First-principles data

According to Boltzmann equation in r2SCAN, with Li's mass set to 107.9, lithium aluminum ditelluride (LiAlTe₂) [I4̄2d] (temperature: 300, mass of: Li, mass: 107.9) has a coherence fraction κC/(κP + κC) at 300 K from r2SCAN BTE calculations with one element's mass modified of 2.66 %, a Γ_4ph/Γ_total of heat-carrying phonons at 300 K (r2SCAN, BTE, mass of one element changed) of 12.6 %, a mean free path above which phonons carry half of the heat at 300 K (Boltzmann transport equation, r²SCAN, altered mass for one element) of 113.9 nm, an a-axis lattice thermal conductivity κ_lat at 300 K with mass substitution on one element (r2SCAN, phonon BTE) of 2.66 W/m-K, a κL along b at 300 K (r2SCAN, phonon BTE, modified mass for one element) of 2.66 W/m-K and a c-axis lattice thermal conductivity at 300 K from the Boltzmann transport equation in r2SCAN with the atomic mass of one element altered of 3.02 W/m-K.
At the Boltzmann equation in r2SCAN+rVV10, with Hg's mass set to 112.4 level, HgCd4Te5 [R3m] (temperature: 300, mass of: Hg, mass: 112.4) shows a coherence fraction κC/(κP + κC) at 300 K from r2SCAN BTE calculations with one element's mass modified of 8.10 %, a Γ_4ph/Γ_total of heat-carrying phonons at 300 K (r2SCAN, BTE, mass of one element changed) of 38.2 %, a mean free path above which phonons carry half of the heat at 300 K (Boltzmann transport equation, r²SCAN, altered mass for one element) of 29.5 nm, an a-axis lattice thermal conductivity κ_lat at 300 K with mass substitution on one element (r2SCAN, phonon BTE) of 1.82 W/m-K, a κL along b at 300 K (r2SCAN, phonon BTE, modified mass for one element) of 1.82 W/m-K and a c-axis lattice thermal conductivity at 300 K from the Boltzmann transport equation in r2SCAN with the atomic mass of one element altered of 1.61 W/m-K.
According to Boltzmann equation in r2SCAN+rVV10, with Mg's mass set to 112.4, MgCd4Se5 [I-4] (temperature: 300, mass of: Mg, mass: 112.4) has a coherence fraction κC/(κP + κC) at 300 K from r2SCAN BTE calculations with one element's mass modified of 2.41 %, a Γ_4ph/Γ_total of heat-carrying phonons at 300 K (r2SCAN, BTE, mass of one element changed) of 34.9 %, a mean free path above which phonons carry half of the heat at 300 K (Boltzmann transport equation, r²SCAN, altered mass for one element) of 168.6 nm, an a-axis lattice thermal conductivity κ_lat at 300 K with mass substitution on one element (r2SCAN, phonon BTE) of 6.71 W/m-K, a κL along b at 300 K (r2SCAN, phonon BTE, modified mass for one element) of 6.71 W/m-K and a c-axis lattice thermal conductivity at 300 K from the Boltzmann transport equation in r2SCAN with the atomic mass of one element altered of 5.57 W/m-K.
According to Boltzmann equation in r2SCAN, with In's mass set to 183.8, hexagonal yttrium indate [P6₃cm] (temperature: 300, mass of: In, mass: 183.8) has a coherence fraction κC/(κP + κC) at 300 K from r2SCAN BTE calculations with one element's mass modified of 4.12 %, a Γ_4ph/Γ_total of heat-carrying phonons at 300 K (r2SCAN, BTE, mass of one element changed) of 2.9 %, a mean free path above which phonons carry half of the heat at 300 K (Boltzmann transport equation, r²SCAN, altered mass for one element) of 110.7 nm, an a-axis lattice thermal conductivity κ_lat at 300 K with mass substitution on one element (r2SCAN, phonon BTE) of 12.60 W/m-K, a κL along b at 300 K (r2SCAN, phonon BTE, modified mass for one element) of 12.60 W/m-K and a c-axis lattice thermal conductivity at 300 K from the Boltzmann transport equation in r2SCAN with the atomic mass of one element altered of 12.18 W/m-K.